According to HSE06 hybrid DFT, Rb₂Li₂SnO₄ (space group #12) has a computed lowest direct bandgap of 4.583 eV. At the TPSS level, YSF (space group #129) shows a computed lowest direct bandgap of 2.414 eV.